{"compound": "AlN(10-10) surface passivated with one fluorine atom on every top-layer aluminum and one hydrogen atom on every top-layer nitrogen", "system": "etch step *NH + HCl(g) → Cl (on 1 Al) + *NH-H (HCl splitting its H-Cl bond), simulation cell of 0.93 nm²", "method": "r2SCAN+rVV10", "remark": "the product has a lower form", "equilibrium length of the product's new N-H bond [Å]": 1.03}